Simulation summary

When a single iron impurity atom in W3Ti in No. 225 is calculated with GGA-PBEsol, the solution energy of Fe is -0.13 eV, the dissolution energy of iron at saturation is 0.78 eV and the Fe solute misfit volume ΔV is -4.9 Å^3.